Calculated properties

RPBE on rescaled r2SCAN geometries predicts that H trapped at a vacancy of N in Ta5N6 [P6_3/mcm, hexagonal] (H coordinated by 4 Ta) (remark: not checked against measurements; the real crystal is probably full of vacancies, unlike this ideal one) has a binding energy of interstitial H to the vacancy (positive if they attract, without zero-point energy) of 1.16 eV and a binding energy of interstitial H to the vacancy (positive if they attract, with zero-point energy from r2SCAN) of 1.31 eV.